compound & space group & theory & largest lasting moment of a d shell in the paramagnet [μB] & largest instantaneous moment of a d shell [μB] & mass enhancement of the quasiparticles \\
\hline
PtRhAl$_{2}$ intermetallic & I-4m2, tetragonal & PBEsol+DMFT & 0.041 & 1.121 & 1.054 \\